Within HSE06, the (11-20) surface of Ti4BiN2S [P-6m2] (4.8 Å film) is found to have a calculated E_gap of 0.0 eV.

The (11-20) surface plane of ScS [P6_3/mmc] (9.0 Å thick) was studied in r2SCAN, where its electron work function equals 2.8 eV.

Within r2SCAN+D3(BJ)-ATM, S substituting for Se (3-fold site) in Mo4GaSe8 [I-4m2] (1 in 16) (remark: doubtful: the cells may differ in a second way, such as a distortion that only some of them made, so their differences needn't come from the stated change) is found to have an average DOS within approximately ±0.4 eV of the Fermi level of 0.281 states/eV per atom, a spin polarization P close to the Fermi level of -15.80 %, a total spin magnetic moment of the cell of 1.993 Bohr magnetons and a max. atomic spin moment m_s of 0.218 Bohr magnetons.

Within r2SCAN, the (11-20) surface plane of Fe2Co3Ni2 [R3m] (4.9 Å thick) is found to have a magnetization M of 1.9 μB per atom.

Within PBEsol, the (010) surface of Pd4CuSn [C2/m] (12.9 Å film) is found to have a calculated E_gap of 0.0 eV.

Within HSE06, a hafnium substitutional on palladium in cubic PdSe2 (on 1 of 8 sublattice sites) is found to have an average DOS within approximately ±0.4 eV of the Fermi level of 0.470 states/eV per atom.

Within MACE-MPA-0 (machine-learned potential), a neutral oxygen vacancy defect (site 3 of 7) in LiBi4Nb3O14 [C2/c] (pure-element reservoirs, 44-atom supercell) is found to have a defect formation enthalpy ΔH_f of 3.5 eV.

Within r2SCAN, Mg2ScZn [I4/mmm] is found to have a calculated E_gap of 0.0 eV.